Computed values

## the aqueous cleavage of the Si-O bond of Si(CH2SiH3)(OH)2-OSiH3 (a cluster model of a low-k film or a silane's monolayer) by HF2⁻, 3 further explicit waters, etchant at 1 mol/L, associative path
r2SCAN-D4/SMD//B3LYP-D4 results
remark: this method missed its lab check
Gibbs free energy of association of the separated reactants into the reactant complex at 25 °C: 3.0 kJ/mol
ΔG‡(TS1) vs. separated reactants (Si–F formation + H transfer, 25 °C): 58.1 kJ/mol
free-energy difference at 25 °C (first intermediate, an adduct, minus separated reactants): 29.6 kJ/mol
free energy of the second transition state (3 hydrogen transfers) with respect to the isolated reactants at 25 °C: 61.2 kJ/mol
free energy of intermediate 2 (an adduct) with respect to the isolated reactants at 25 °C: 35.0 kJ/mol
ΔG(TS3, Si–O cleavage + H transfer) vs. separated reactants at 25 °C: 51.8 kJ/mol

## non-polar orthorhombic (Pbcn) HfO2 with C on 3.12% of the cation sites, stress-free, one quasi-random Hf31CO64 cell
r2SCAN results
remark: not checked against measurements
smallest of the three pseudocubic lattice parameters: 4.886 Å
intermediate axis length of the pseudocubic unit cell: 5.223 Å
long-axis lattice parameter of the pseudocubic cell: 5.754 Å

## the gas-phase reaction MoF6 + Si(CH3)(OSiH3)3 → Mo(CH3)F5 + SiF(OSiH3)3, second reactant: a molecular model of a methyl; surface modeled: a low-k organosilicate
CCSD(T)//ωB97X-D3(BJ) results
remark: not checked against measurements
Δ_rH(298 K): -39.8 kJ/mol

## two-atom system of uncharged Co and Bi in free space, collision: head-on, energy: CM frame, electronic state: lowest found
scalar-relativistic MP2 results
remark: not checked against measurements; lacks spin-orbit coupling, which matters here; far from CCSD(T), as second order isn't enough
distance of closest approach at 10 eV: 1.588 Å

## gaseous P(vinyl)3⁺, doublet, cation of: trivinylphosphine
ωB97X-D3(BJ) results
energy of zero-point vibrations: 3.537 eV

## formation of NH3 and InCl(OH)2(H2O) from HCl and In(OH)2(NH2)(H2O) in aqueous solution, 1 M in pure H2O, no dissociation, no explicit solvent waters
LC-ωPBE-D3(BJ)/SMD//B3LYP-D4 results
remark: checked against only a few measurements
reaction free energy at 25 °C: -48.6 kJ/mol

## chlorine interstitial (Cl_i) in a-In-Ga-Zn-O with In:Ga:Zn = 5:1:6, E_F = E_CBM, μ = ½E(Cl2)
r2SCAN results
remark: a learned potential made the glass; not checked against measurements
SD of E_form over sites (charge state -1): 0.41 eV

## the reactant complex of the gas-phase protolysis ScCl3 + HN(CH3)2 → Sc(N(CH3)2)Cl2 + HCl, singlet
PW6B95-D3(BJ)//ωB97X-D3(BJ) results
remark: not checked against measurements
H(298 K) − ΣH(free reactants, 298 K): -169.2 kJ/mol